PBEsol ΔSCF on r2SCAN+rVV10 geometries predicts that a surface Cu atom (bonded to H and 9 Cu, and to Si of the adsorbate; 0.1 Å above the adsorbate-free surface's top heavy atom) beside reacted SiH2Br2 (split into BrH2Si (on Cu) and Br (on Cu)) on Cu(111) (clean surface) (adsorption density 1.14 nm⁻²) (remark: its lab check passed, but had no case like this; other products may be lower) has an EB(Cu 2p3/2) (EF = 0, calibrated to one experimental line) of 933.04 eV and a Cu 2p3/2 binding energy shift relative to the substrate peak of 0.23 eV.